| Compound | System | Theory | Remark | Result |
|---|---|---|---|---|
| GaAs (F-43m) with Zn on 3.12% of the Ga sites (6.9×10²⁰ cm⁻³) | periodic array of neutral dopants, at the undoped r2SCAN lattice, no spin-orbit coupling | HSE06 on r²SCAN geometries | not checked against measurements | depth of E<sub>F</sub> below the valence-band edge for rigid undoped-host bands with the same hole count 0.228 eV; g(E<sub>F</sub>) of the undoped host in the rigid-band model at equal hole concentration 4.7e+21 per eV per cm³ |
| 180° domain wall parallel to (31-40) in ZnS (wurtzite, P6_3mc) | IDB* structure, kink-kink separation 3.5 cells, kink-mediated wall motion using the existing kinks, ε<sub>biax</sub> = -4% (⊥ polar axis) | r²SCAN+rVV10 | not checked against measurements | domain wall energy 256.9 mJ/m²; DW migration barrier (whole wall, one step) 88.8 mJ/m²; zero-barrier field for rigid domain-wall motion at 0 K 28 MV/cm; polarisation change across the domain wall 144.7 μC cm⁻² |